Compound, Functional, Energy referenced to the starting point [eV]
"Si: silicon with 1 C added and 3 Si removed, in charge state −2, structure 4d43b2", PBEsol, -2.31